GGA-PBE predicts that Ni2OS (P-6m2) (under 10 GPa pressure) has a DOS within ~0.2 eV of E_F of 0.519 states/eV per atom and an average v_F of 2.546 10⁵ m/s.

PBE0@PBE predicts that MgZnSeTe (P3m1) has a computed E_g of 2.0 eV.

r²SCAN gives LiAgH2O2 (Pm) (remark: doubtful: it includes the strain energy of another functional's geometry) a formation enthalpy of -1.0 eV per atom.

rev-vdW-DF2 predicts that Ga2B2N3As (P-6m2) has a formation enthalpy of 0.3 eV per atom.

GGA-PBE gives HfSiC2 (R3m) (on the lattice of TiSiC2) (remark: without LO-TO splitting) a highest phonon wavenumber at q = 0 (without LO–TO splitting) of 891 cm⁻¹.

GGA-PBEsol gives WMoSi4 (Cmme) (-1% biaxial strain in the (010) plane) an atomic volume of 13 Å³ per atom.

GGA-PBE gives an isolated sheet of MoWS4 (-0.75% in-plane uniaxial strain perpendicular to the shortest lattice vector) a conduction band minimum below the vacuum level of 4.0 eV.

GGA-PBE predicts that an isolated sheet of TiSTe (both in-plane lattice constants changed by +1%) has a frequency of the lowest Γ-point optical mode (negative values denote imaginary frequencies) of 110.0 cm⁻¹.